compound, case, functional, breaking Ir-F bond distance at the TS [Å], magnitude of the imaginary frequency at the transition state in the rigid-slab approximation [cm⁻¹], net Bader charge of the adsorbate at the transition state [e], ZPVE correction to the forward barrier height [eV]
reaction IrF* → Ir* + F* on Ir(111) precovered with 3.9 CO per nm², A = 1.03 nm², rev-vdW-DF2, 2.21, 6, -0.39, -0.02